According to DFT (PBEsol), Mo substituting for Hf (site 3 of 5) in Hf5ZrC3N3 (space group P3m1) (1 in 15) has a D(E) averaged from about 0.4 eV below to about 0.4 eV above E_F of 0.242 states/eV per atom.
At the DFT (r2SCAN) level, InZn2La4 (space group R-3m, no. 166) shows a D(E) averaged from about 0.2 eV below to about 0.2 eV above E_F of 1.002 states/eV per atom.
According to HSEsol, the (101) surface of Hf5Te4 (space group I4/m) (10.5 Å film) (remark: doubtful: it includes the strain energy of another functional's geometry) has a surface energy σ of 1.31 J/m².
At the vdW-DF2 level, MgCN2 (space group R-3m, no. 166) shows an electron effective mass of 0.92 mₑ.
At the PET-MAD-S 1.6 (machine-learned potential) level, the neutral niobium vacancy (V_Nb) in In2CuNb (space group P4/mmm, no. 123) (relative to the pure elements, supercell of 32 atoms) shows a defect formation energy of 0.13 eV.
According to DFT (r2SCAN), Al2NiTi(11-20) surface (space group P3m1, no. 156) (5.6 Å slab) has a D(E) averaged from about 0.2 eV below to about 0.2 eV above E_F of 0.636 states/eV per atom.
At the OFR2 level, a neutral rhodium antisite on the tin site (Rh_Sn) (7-fold site) in Sn7Rh3 (space group Im-3m, no. 229) (supercell size: 40 atoms) shows a D(E) averaged from about 0.4 eV below to about 0.4 eV above E_F of 0.394 states/eV per atom.
According to DFT (r2SCAN), NiMoB2(0 0 1) surface (space group Pnma, no. 62) (8.9 Å slab) has a surface energy σ of 2.24 J/m².
According to r²SCAN+rVV10, Zn2Ni6Ge(10-10) surface (space group P-62m, no. 189) (5.9 Å slab) has a work function Φ of 4.92 eV.
At the DFT (r2SCAN) level, fergusonite NbCeO4 shows a net magnetization of 0.17 μ_B/atom.
At the DFT (r2SCAN) level, Ag3RuSc4 (space group P4/mmm, no. 123) shows a volume per atom of 19.0 Å3/atom.
At the hybrid DFT (HSE06) level, Pd2AsTe(1 0 0) surface (space group P2_1/c, no. 14) (8.1 Å slab) shows a work function Φ of 4.84 eV.
At the optB88-vdW level, a sulfur dopant on a tellurium site (S_Te) in merenskyite (PdTe2) (substituted fraction x = 1/36) shows a D(E) averaged from about 0.4 eV below to about 0.4 eV above E_F of 0.490 states/eV per atom.
At the B3PW91 level, Cd3SSeTe (space group P6_3mc, no. 186) shows a theoretical largest energy gap near the Fermi level of 1.262 eV and a theoretical E_gap (HOMO-LUMO) of 1.262 eV.
At the DFT (r2SCAN) level, a selenium dopant on an arsenic site (Se_As) in ordered In0.2Ga0.8P0.6As0.4 (space group I-4m2, no. 119) (substituted fraction x = 1/6) shows a lattice parameter a of 3.981 Å, a lattice constant c of 28.32 Å, a ⟨d⟩ from the doped site to its 4 NNs of 2.617 Å and a relative variation of the volume per atom of 0.871 %.
According to DFT (r2SCAN), Ca2RhGeSn (space group C2/m, no. 12) has a lattice parameter a of 11.22 Å, a length of lattice vector b of 4.421 Å and a lattice constant c of 10.85 Å.
According to PBEsol+SOC, CdPd2Dy2(1 0 0) surface (space group P4/mbm, no. 127) (3.8 Å slab) has a D(E) averaged from about 0.2 eV below to about 0.2 eV above E_F of 3.465 states/eV per atom, a highest spin moment of any atom of 4.409 μ_B and a maximum absolute local orbital moment of 2.905 μ_B.
At the hybrid DFT (HSE06) level, Hg2Ca(11-20) surface (space group P6/mmm, no. 191) (12.2 Å slab) shows a theoretical E_gap of 0.00 eV.
At the HSEsol level, ordered Ba0.75Ca0.25(11-20) surface (space group P-6m2, no. 187) (6.3 Å slab) shows a theoretical E_gap of 0.00 eV.
According to DFT (r2SCAN), Co2Fe7Mn5Ge2 (space group Pm, no. 6) has a ΔE_f of -0.06 eV/atom.
At the DFT (r2SCAN) level, Al4CuPt(1 0 0) surface (space group C2/m, no. 12) (6.7 Å slab) shows a work function Φ of 4.30 eV.
According to BLYP, ScIn2Te4 (space group Imma) (remark: doubtful: it includes the strain energy of another functional's geometry) has a ΔE_f of -0.62 eV/atom.
At the DFT (r2SCAN) level, the (100) surface of La2SnO (space group P4/nmm) (9.4 Å film) shows a mean NN distance of 2.601 Å, a film thickness (nucleus to nucleus) of 7.359 Å and a shortest nearest-neighbor distance of 2.265 Å.
At the DFT (PBEsol) level, Au substituting for Cu in Nb4CuSi (space group P4/mcc) (1 in 4) shows a D(E) averaged from about 0.4 eV below to about 0.4 eV above E_F of 0.878 states/eV per atom.